DFT results

monoclinic SnTiS$_{2}$Se$_{2}$ (Pm, #6) (P = 2 GPa) was studied in r²SCAN+D3(BJ), where its frequency of the lowest Γ-point optical mode (negative values denote imaginary frequencies) equals 46.74 1/cm.